Simulation summary

r²SCAN with HSE06 band edges predicts that a thulium-on-magnesium substitution (Tm_Mg) in cubic Mg3BiN (space group No. 221) (remark: 4f levels left out) has a transition level above valence band (+1/0) of 1.26 eV and a transition level below conduction band (+1/0) of 0.00 eV.
r²SCAN+rVV10 with HSE06 band edges predicts that a mercury interstitial (Hg_i) in tetragonal Hg3CdS4 (space group No. 121) (remark: further charges may be stable) has a transition level above valence band (+2/+1) of 0.81 eV, a transition level below conduction band (+2/+1) of 0.01 eV, a transition level above valence band (+1/0) of 0.82 eV and a transition level below conduction band (+1/0) of 0.00 eV.
PBE0 predicts that a vacancy–hydrogen defect pair (V_O–H_i) in monoclinic Ga2O3 (remark: the atom fills the vacancy) has a transition level above valence band (+3/+1) of 2.64 eV.
HSE06 predicts that an oxygen–oxygen defect pair (O_i–O_i) in monoclinic HfZrO4 (space group No. 7) (compositionally ordered alloy) (remark: the host may rearrange around O_i–O_i(+4); O_i–O_i(+4) may not be converged) has a transition level above valence band (+4/+2) of 0.83 eV and a transition level below conduction band (+4/+2) of 4.76 eV.
HSE06 gives interstitial H in Ba2NdSbO6 (space group R-3) (remark: 4f levels left out) a transition level above valence band (+1/-1) of 4.01 eV and a transition level below conduction band (+1/-1) of 1.72 eV.
HSE06 gives an oxygen vacancy (V_O) in orthorhombic SrIn2O4 (space group No. 62) (Wyckoff site 4c, atomic coordinates 0.48, 0.25, 0.28) (remark: further charges may be stable) a transition level above valence band (+2/+1) of 2.62 eV, a transition level below conduction band (+2/+1) of 0.87 eV, a transition level above valence band (+1/0) of 2.77 eV and a transition level below conduction band (+1/0) of 0.71 eV.
DD-RSH-CAM predicts that a nitrogen-on-oxygen substitution (N_O) in tetragonal Ba2YTaO6 (Wyckoff 4e, x = 0, y = 0, z = 0.26) (remark: further charges may be stable) has a transition level above valence band (0/-1) of 2.88 eV and a transition level below conduction band (0/-1) of 3.44 eV.
r²SCAN with HSE06 band edges predicts that Al on Mg's site in Mg2HfO4 (space group C2/m) (remark: further charges may be stable) has a transition level above valence band (+1/0) of 4.93 eV and a transition level below conduction band (+1/0) of 0.55 eV.